Task: estimate the r2SCAN ΔSCF on HSE06 geometries result for a Si atom (bonded to 3 O at 1.62 to 1.63 Å and 1 Si at 2.38 Å; 1.3 Å from the defect's centre; 6.0 Å into the amorphous SiO2 from the interface) at an O vacancy (charge 0; 5.1 Å into the amorphous SiO2 from the interface) in a stack of SiO2 on Si(111) (remark: atoms' shifts narrowly missed their lab check; one small model of the interface; the frozen core made Si's shifts 12% too large in test molecules; includes this model's interface dipole).
Answer: Si 2p core-level binding-energy shift ΔEB from the average peak position inside the pristine silicon 3.17 eV